Simulation summary

[r²SCAN+rVV10] RhSeF in #12, at 600 K: third- to second-order force ratio F_3/F_2 in percent at classical thermal displacements = 22, four-phonon scattering as a percentage of all scattering of heat-carrying phonons = 10, tunnelling contribution as a percentage of thermal conductivity = 2
[r²SCAN+U] Sr2AlVO5 in #46, at 300 K: third- to second-order force ratio F_3/F_2 in percent at classical thermal displacements = 15, four-phonon scattering as a percentage of all scattering of heat-carrying phonons = 6, tunnelling contribution as a percentage of thermal conductivity = 10
[r²SCAN+U] NiCo(TeO3)2 in C2, at 600 K: third- to second-order force ratio F_3/F_2 in percent at classical thermal displacements = 23, four-phonon scattering as a percentage of all scattering of heat-carrying phonons = 20, tunnelling contribution as a percentage of thermal conductivity = 25
[r²SCAN+U] NiRhTaO6 in #102, at 600 K: third- to second-order force ratio F_3/F_2 in percent at classical thermal displacements = 21, four-phonon scattering as a percentage of all scattering of heat-carrying phonons = 14, tunnelling contribution as a percentage of thermal conductivity = 19